DFT results

reaction Ru(acac)* → Ru(CH3C(O)CHC(CH2)O)* + H* on Ru(10-15), acac: acetylacetonate
functional: rev-vdW-DF2
remark: this method puts whole depositions too far uphill
ΔE_rxn (species adsorbed separately): -0.71 eV

the reaction N2H4* → NH2NH* + H* on Rh(111) precovered with 1.9 acac per nm², 1.57 nm² cell, acac: acetylacetonate
functional: RPBE//rev-vdW-DF2
remark: not checked against measurements
ΔE_rxn (species adsorbed separately): 0.10 eV

methyl-functionalized amorphous SiO2 (model of SiOCH) with 2.8 Si-CH3/nm² and 1.4 OH/nm², reaction MoF6 → MoF5* + F* (opening one of the surface's Si-O bonds), A = 1.45 nm² per cell
functional: HSE06-D3(BJ)//r2SCAN+rVV10
remark: not checked against measurements; one patch of a glass that a learned potential made; the slab may have a lower form
reaction energy with the products still adsorbed, referenced to the separated reactants: -0.79 eV

the reaction MoOF3* → MoF3* + O* on Mo(110)
functional: r2SCAN+rVV10//rev-vdW-DF2
remark: this method puts whole depositions too far uphill
ΔE_rxn (species adsorbed separately): -0.48 eV

loss of one H atom from adsorbed (CH3)3CNH2 to the Ir(111) surface, leaving CH3C(CH2)(CH3)NH2* and H*
functional: optB88-vdW//rev-vdW-DF2
remark: not checked against measurements
ΔE_rxn (species adsorbed separately): -0.16 eV

bare W(110) surface, reaction SiMe2(nBu)(NMe2) → C8H20NSi* + H* (by C-H scission; SiMe2(nBu)(NMe2) = butyl(dimethylamino)dimethylsilane), A = 1.13 nm² per cell
functional: r2SCAN+rVV10
remark: not checked against measurements
energy change from isolated reactants to adsorbed products, surface annealed: -2.93 eV

CH3CH(CH2)NCHCNCCH2* → CH3CH(CH2)NCHCNC* + CH2* step on the Ni-terminated (100) facet of δ-Ni2Si, indexed with b < a < c
functional: rev-vdW-DF2
remark: not checked against measurements
ΔE_rxn (species adsorbed separately): 0.44 eV

the reaction O3* → O2* + O* on Cu(111)
functional: optB88-vdW//rev-vdW-DF2
remark: not checked against measurements
ΔE_rxn (species adsorbed separately): -1.66 eV

reaction Rh(Cp)* → Rh(cyclo[CCHCHCHCH])* + H* on Al/Rh-terminated RhAl(110)
functional: optB88-vdW//rev-vdW-DF2
remark: this method puts whole depositions too far uphill
ΔE_rxn (species adsorbed separately): 0.84 eV

reaction Ti(N(CH3)2)2Cp(NH)* → Ti(N(CH3)2)2CpN* + H* on N/Ti-terminated TiN(100)
functional: r2SCAN+rVV10//rev-vdW-DF2
remark: this method puts whole depositions too far uphill
ΔE_rxn (species adsorbed separately): 0.68 eV

amorphous Al2O3 with 7.2 OH per 100 Å² of surface, reaction O-[C4H12NSi]* + MoCl5 → O-MoCl4* + [C4H12NSi]Cl at a full inhibitor layer of bis(dimethylamino)dimethylsilane (bound by SiMe2(NMe2)2 + H* → SiC4H12N* + C2H7N; 1.8 per nm²), less one molecule per cell,, A = 1.11 nm² per cell
functional: rev-vdW-DF2//r2SCAN+rVV10
remark: not checked against measurements; one patch of a glass that a learned potential made; other bonds change too; the slab has a lower form
reaction energy with the products still adsorbed, referenced to the separated reactants: -0.93 eV
overall reaction energy, separated reactants to separated products: -0.62 eV

reaction C2* → 2 C* on Si-terminated C49-TiSi2(021) (axes a < c < b)
functional: rev-vdW-DF2
remark: not checked against measurements
ΔE_rxn (species adsorbed separately): -0.84 eV

amorphous Zr2Al2O7, reaction Al-O + H2O → Al-OH + H-O of one molecule with one Al-O bond, at one 2.08 Å bond picked as typical, with the attacked Al bonded to 5 O, and the leaving O to 2 Al and 2 Zr at angles of 91°, 94° and 109° to the bond
functional: r2SCAN on r2SCAN+rVV10 geometries
remark: the same calculation in r2SCAN+rVV10 missed its lab check on reaction energies; a learned potential made the glass; other bonds change too; the search is unsure in glasses with a metal
product-state energy with the free molecule plus empty glass as the zero of energy (negative = more stable): 0.89 eV

amorphous Si3N4 with 4.3×10¹⁴ cm⁻² NH2 and 4.3×10¹⁴ cm⁻² NH, reaction C3H7Cl2Si* + H2O → C3H8Cl2OSi + H* at a full inhibitor layer of trichloro(propyl)silane (bound by Si(nPr)Cl3 + H* → SiC3H7Cl2* + HCl; 2.6 per nm²), A = 1.16 nm² per cell
functional: r2SCAN+rVV10
remark: this method missed its lab check on layers' densities and losses; its edge-sharing tetrahedra may be unusually reactive; one patch of a glass that a learned potential made; the slab has a lower form
reaction energy with the products still adsorbed, referenced to the separated reactants: -0.66 eV
overall reaction energy, separated reactants to separated products: 0.12 eV
energy required to desorb the gaseous product: 0.78 eV

the reaction SiCl3F* → SiCl3* + F* on Si-terminated NiSi2(111)
functional: optB88-vdW//rev-vdW-DF2
remark: not checked against measurements
ΔE_rxn (species adsorbed separately): -0.82 eV

the reaction Mo(NH)(OH)* → Mo(OH)* + NH* on Mo/N-terminated β-Mo2N(001)
functional: RPBE//rev-vdW-DF2
remark: this method puts whole depositions too far uphill
ΔE_rxn (species adsorbed separately): 0.66 eV

amorphous TiO2 with 4.1 OH per 100 Å² of surface, reaction C4H12NOSi* + H2O → C4H13NOSi + OH* at a full inhibitor layer of bis(dimethylamino)dimethylsilane (bound by SiMe2(NMe2)2 + H* → SiC4H12N* + C2H7N; 2.0 per nm²), A = 1.46 nm² per cell
functional: HSE06-D3(BJ)//r2SCAN+rVV10
remark: r2SCAN+rVV10 missed its lab check on layers' densities and losses; one patch of a glass that a learned potential made
reaction energy with the products still adsorbed, referenced to the separated reactants: -0.39 eV
overall reaction energy, separated reactants to separated products: 1.24 eV
energy required to desorb the gaseous product: 1.62 eV

the reaction SiCl2I* → SiClI* + Cl* on Si-terminated Mo3Si(110)
functional: rev-vdW-DF2
remark: not checked against measurements
ΔE_rxn (species adsorbed separately): 0.13 eV

the reaction CHOH* → CH* + OH* on Si-terminated IrSi(011) (axes b < a < c)
functional: r2SCAN+rVV10//rev-vdW-DF2
remark: not checked against measurements
ΔE_rxn (species adsorbed separately): -0.92 eV

SiHF3* → SiF3* + H* on Co/Si-terminated CoSi(100)
functional: rev-vdW-DF2
remark: not checked against measurements
ΔE_rxn (species adsorbed separately): -0.02 eV